First-principles data

rev-vdW-DF2 gives the NbWSi4 (100) surface (space group C2/m, monoclinic) (8.0 Å film) a DOS within ~0.2 eV of EF of 0.612 states/eV per atom.
LDA predicts that GeSiCSn (space group P3m1, trigonal) has a DOS within ~0.4 eV of EF of 0.062 states/eV per atom.
PET-OMAD-S (machine-learned potential) predicts that PbSnSSe (space group P4/mmm, tetragonal) has an atomic volume of 26.1 Å³/atom.
rVV10 gives Mg3Cd3Zn6Se8S4 (space group Cm, monoclinic) (remark: doubtful: it includes the strain energy of another functional's geometry) a formation energy per atom of -0.84 eV/atom.
GGA-PBE gives the Na6ZnSn2 (010) surface (space group C2/m, monoclinic) (8.2 Å film) a vacuum work function of 3.14 eV.
GGA-PBEsol gives the (11-20) surface of GaInAsSb (space group R3m) (8.6 Å film) an E_surf of 0.53 J m⁻².
GGA-PBE predicts that the (11-20) surface of AgCrS2 (space group R3m) (5.2 Å film) has a vacuum work function of 4.96 eV.
PBE+D2 predicts that the Cu4Al (10-11) surface (space group R-3m, rhombohedral) (9.2 Å film) (remark: doubtful) has a Fermi-level density of states of 0.365 states/eV per atom.
SevenNet-0 (machine-learned potential) gives neutral interstitial fluorine (F_{i}) in LuScSi2O7 (space group C2, monoclinic) (33-atom cell, from the pure elements) a formation enthalpy of -0.98 eV.
GGA-PBEsol predicts that the wurtzite magnesium selenide (10-10) surface (space group P6_3mc, hexagonal) (3.7 Å film) has an electron affinity χ of 3.09 eV.
GGA-PBEsol gives LaCu4Ni (space group Cmmm, orthorhombic) a volumetric mass density of 8.406 g/cm³, an average nearest-neighbor distance of 2.546 angstrom, a length of lattice vector a of 5.071 angstrom, a cell parameter along the b axis of 8.812 angstrom, a unit cell dimension c of 3.995 angstrom and an average nearest-neighbor distance around Ni (CN = 6) of 2.489 angstrom.
MACE-MPA-0 (machine-learned potential) gives a neutral carbon vacancy defect (Vac_{C}) (next to 3 Si) in GeSiC2 (space group P-6m2, hexagonal) (36-atom cell, from the pure elements) (remark: doubtful: it includes the strain energy of another functional's geometry) a formation enthalpy of 2.30 eV.